At the r2SCAN level, substitutional B on an Si site at the coincidence interface between tetragonal MoSi2(110) and N-terminated hexagonal wurtzite AlN(000-1) (solute occupying the most compressed Si site, one per 0.71 nm², surface cells matched 4:9, rotated by 0.1°, AlN strained -2.8% and -3.1%) (remark: not checked against measurements; an idealized interface, with no sites tried inside the AlN) shows an energy of the segregated solute minus that of the solute on a substitutional site in bulk MoSi2 of -0.58 eV.
At the r2SCAN level, Ni substituting for Mo at the coincidence interface of tetragonal MoSi2(110) with Ti-terminated TiN(111) (substituting on the most compressed Mo site, one solute atom per 0.71 nm², matched at 4:9 surface cells, rotated by 0.1°, TiN strained by 0.9% and 0.6%) (remark: not checked against measurements; an idealized interface, with no sites tried inside the TiN) shows an energy of the segregated solute minus that of the solute on a substitutional site in bulk MoSi2 of -0.07 eV.
At the RPBE level, Cl-on-Si substitution at the tetragonal-MoSi2(110)/α-quartz-SiO2(0001) coincidence interface, O-terminated on the SiO2 side (Γ = 1/1.59 atoms/nm², 9:7 interface supercell, twisted by 19°, SiO2 lattice strained 4.4% and 4%) (remark: not checked against measurements; an idealized interface, with no sites tried inside the SiO2; the partner has distorted; the solute relaxes over 1 Å off that site) shows an E_seg,min (from a substitutional site in bulk MoSi2, negative if bound) of -3.74 eV.
According to r2SCAN, P-on-Mo substitution at the tetragonal-MoSi2(110)/3C-SiC(111) coincidence interface, Si-terminated on the SiC side (Γ = 1/0.71 atoms/nm², 4:9 interface supercell, twisted by 0.1°, SiC lattice strained -2% and -2.3%) (remark: not checked against measurements; an idealized interface, with no sites tried inside the SiC) has an E_seg,min (from a substitutional site in bulk MoSi2, negative if bound) of -3.50 eV.
According to RPBE, Al substituting for Mo at the coincidence interface of tetragonal MoSi2(110) with bcc Ta(110) (one impurity atom per 1.06 nm², near-coincidence match of 3:7 surface cells, in-plane rotation 24.7°, misfit accommodated by straining the tantalum 1.4% and -3.1%) (remark: not checked against measurements; an idealized interface, with no sites tried inside the Ta) has an E_seg,min (from a substitutional site in bulk MoSi2, negative if bound) of -1.74 eV.
At the r2SCAN level, Ti_Si substitution at the coincidence-site-lattice interface between tetragonal MoSi2(110) and β-Si3N4(0001) (Γ = 1/0.53 atoms/nm², 3:1 interface supercell, twisted by 29.9°, Si3N4 lattice strained 3.1% and 2.8%) (remark: not checked against measurements; an idealized interface, with no sites tried inside the Si3N4) shows an E_seg,min (from a substitutional site in bulk MoSi2, negative if bound) of -1.79 eV.
At the r2SCAN level, Cu substituting for Si at the (114)[1-10] symmetric tilt grain boundary in C11b MoSi2 (substituting for Si 1.6 Å from the boundary plane, one solute atom per 0.81 nm²) (remark: not checked against measurements) shows an energy of the segregated solute minus that of the solute on a substitutional site in bulk MoSi2 of -0.69 eV.